| compound | system | theory | remark | common logarithm of k_des in s⁻¹ for the molecularly adsorbed species leaving intact at 150 °C |
|---|---|---|---|---|
| α-cristobalite SiO2(101) with 4.9 Si-H per nm² | bis(ethylbenzene)molybdenum adsorbed, 1.63 nm² cell | transition-state theory on r2SCAN+rVV10 | not checked against measurements | 12.3 |